| crystal | system | theory | remark | adiabatic ionization energy (AIE) [eV] |
|---|---|---|---|---|
| gaseous ScCl(OtBu) | name: (tert-butoxo)chloroscandium | ωB97M-V//ωB97X-D3(BJ) | not checked against measurements | 6.19 |